| Compound | System | Method | Remark | Result |
|---|---|---|---|---|
| perovskite phase of SrTiO3 | single-domain C2/m film, (110) orientation, biaxial strain of -0.5%, a ≤ b in pseudocubic notation, fixed cell at 0 K | LDA | the same calculation in r2SCAN+rVV10 missed its lab check; functionals disagree on whether it's polar; omits the quantum motion that keeps real SrTiO3 non-polar | lowest eigenvalue of ε(0) 381; principal static dielectric constant ε2 (ε1 ≤ ε2 ≤ ε3) 403; largest eigenvalue of the static dielectric tensor 530 |
| wz-AlN:Zn,W with 25% Zn and 8.33% W as percentages of all cation sites | zero external stress, single Al32Zn12W4N48 SQS cell, lowest-lying free (unconstrained) switching path found, 48-f.u. cell | HSE06 on r²SCAN+rVV10 geometries | not checked against measurements | barrier height for polarization switching 81.2 meV per formula unit |
| amorphous InGaZnO4 of low density (5.24 g/cm³) | O atom (bonded to 1 In and 2 Ga at 1.81 to 2.64 Å), defect-free, quenched sample 4 | r²SCAN with semicore states | such values missed their lab check; a learned potential made the glass | ¹⁷O C_Q 4.34 MHz |
| solution reaction HBr + Zr(OH)3(OZr(OH)3) → ZrBr(OH)3 + Zr(OH)4 (solvent: water) | undissociated solutes at 1 mol L⁻¹ in pure water, no explicit solvent molecules | r²SCAN-D4/SMD//B3LYP-D4 | checked against only a few measurements | reaction Gibbs energy ΔrG at 25 °C -36.6 kJ mol⁻¹ |